Computed values

Task: estimate the r2SCAN+rVV10 result for the etch step (*NH)(*O)Si(OH)2 + H2O(g) + H2O(g) → (*NH)Si(OH)3 + *OH + H2O(g) (H2O breaking the Si-O back bond, with a second H2O as the proton's relay; once the site has reacted with 1 H2O) on amorphous Si2N2O with 1.7 NH2, 3.4 OH and 3.4 NH per nm² (at the Si that starts bonded to O at 1.62, O at 1.63, O at 1.66 and N at 1.71 Å, whose 1.66 Å bond breaks, 1.18 nm² cell) (remark: one patch of a glass that a learned potential made; one site of one small amorphous model; the surface is metastable, as it has a lower form).
Answer: zero-point contribution to the pre-reaction co-adsorption energy of the two molecules 0.22 eV